First-principles data

Compound; Space group; System; Method; Remark; Result
Mo2 Re1 S5 Se1; -; freestanding sheet, uniaxial Δa/a0 = -1%, with a the shortest lattice vector; PET-MAD-S 1.6 (machine-learned potential); -; "strain energy Es 0.838 meV/atom; in-plane uniaxial stress (+ tensile, − compressive) -0.980 N/m"
Al4 As1 P2 Sb1; Cm; uniaxial strain ε = +1.5% along [010]; GFN1-xTB (tight binding); -; "strain energy Es 1.276 meV/atom; uniaxial stress (tension positive) 1.179 GPa"
orthorhombic tridymite (SiO2); C2221; -1.5% uniaxial strain along [010]; DFT-PBEsol; -; "strain energy Es 0.725 meV/atom; uniaxial stress (tension positive) -0.824 GPa"
Ag1 Br1 Cl1 Na1; R3m; biaxially strained by +3% in the (0001) plane; DFT-PBE; -; "strain energy Es 4.830 meV/atom; mean in-plane stress (negative in compression) 1.096 GPa"
Cs2PbSnBr6; P4/mmm; +3.6% uniaxial strain along [100], other dimensions held; CHGNet 0.3.0 (machine-learned potential); -; "strain energy Es 3.778 meV/atom; uniaxial stress (tension positive) 0.706 GPa"
Ag7 Au2 Sn3; Amm2; +1.2% [010]/[100] shear strain; PET-OMAD-S (machine-learned potential); -; "strain energy Es 0.054 meV/atom; shear stress 0.118 GPa"
Se1 Zn1; -; biaxially strained by +1% in the (001) plane; DFT-PBEsol; -; "strain energy Es 0.985 meV/atom; mean in-plane stress (negative in compression) 0.764 GPa"
Cu1 Ni1 Rh1; I4mm; biaxially strained by -1% in the (001) plane; PET-OMat-S (machine-learned potential); -; "strain energy Es 1.414 meV/atom; mean in-plane stress (negative in compression) -1.834 GPa"
As2 Ga3 Sb1; Imm2; biaxially strained by -1% in the (100) plane; MACE-MPA-0+D3(BJ) (machine-learned potential); -; "strain energy Es 1.914 meV/atom; mean in-plane stress (negative in compression) -1.257 GPa"
Ge1 O3 Zn1; C2/c; uniaxial strain ε = +3.6% along [001]; DFT-PBE; -; "strain energy Es 2.624 meV/atom; uniaxial stress (tension positive) 1.552 GPa"
C2 Mg1 Sc2; P-6m2; biaxially strained by +1% in the (0001) plane, cell otherwise fixed; AM05; -; "strain energy Es 2.250 meV/atom; mean in-plane stress (negative in compression) 2.423 GPa"
O6 Sr2 Ti1 Zr1; Fm-3m; biaxially strained by +1% in the (111) plane; DFT-PBEsol; -; "strain energy Es 2.336 meV/atom; mean in-plane stress (negative in compression) 3.083 GPa"
Ge3 Ni4 Pt3 Si1; P3m1; biaxially strained by +1.6% in the (0001) plane, cell otherwise fixed; MACE-MPA-0 (machine-learned potential); -; "strain energy Es 7.530 meV/atom; mean in-plane stress (negative in compression) 4.946 GPa"
HfTiNbN3; I4mm; +1% uniaxial strain along [110]; SevenNet-l3i5 (machine-learned potential); -; "strain energy Es 1.311 meV/atom; uniaxial stress (tension positive) 3.787 GPa"
Ge8SSe7; Pm; +2.4% biaxial strain in the (001) plane; DFT (LDA); -; "strain energy Es 7.463 meV/atom; mean in-plane stress (negative in compression) 2.390 GPa"
Bi1 Sb1 Se3; Pnma; uniaxial strain ε = -3% along [010]; DFT (LDA); -; "strain energy Es 5.439 meV/atom; uniaxial stress (tension positive) -2.217 GPa"
Ni4 Si1 Tb1; Cmmm; biaxially strained by +1% in the (001) plane, cell otherwise fixed; PET-OMat-S (machine-learned potential); -; "strain energy Es 2.792 meV/atom; mean in-plane stress (negative in compression) 3.181 GPa"
Nb3 O8 Ti1; Immm; biaxially strained by -3% in the (001) plane, cell otherwise fixed; CHGNet 0.3.0 (machine-learned potential); -; "strain energy Es 35.17 meV/atom; mean in-plane stress (negative in compression) -18.61 GPa"
Ge1 Se1; -; freestanding sheet, uniaxial Δa/a0 = +2.4%, with a the shortest lattice vector; DFT (LDA); -; "strain energy Es 3.083 meV/atom; in-plane uniaxial stress (+ tensile, − compressive) 1.027 N/m"
SnGe; Pmm2; -3% uniaxial strain along [010]; GFN1-xTB (tight binding); -; "strain energy Es 4.684 meV/atom; uniaxial stress (tension positive) -1.710 GPa"
SnC; R3m; +1.5% biaxial strain in the (0001) plane; vdW-DF-cx; doubtful: it includes the strain energy of another functional's geometry; strain energy Es 11.48 meV/atom
As2 Ga1 In4 Sb3; R3m; biaxially strained by +1% in the (001) plane; DFT-PBE; -; "strain energy Es 1.530 meV/atom; mean in-plane stress (negative in compression) 0.794 GPa"
Al1 N3 Sc1 Y1; Imm2; uniaxial strain ε = +3.6% along [001]; PET-OMat-S (machine-learned potential); -; "strain energy Es 15.20 meV/atom; uniaxial stress (tension positive) 11.08 GPa"
Cd6 Se5 Te1; Cm; biaxially strained by +1.6% in the (100) plane; DFT (LDA); -; "strain energy Es 3.037 meV/atom; mean in-plane stress (negative in compression) 1.173 GPa"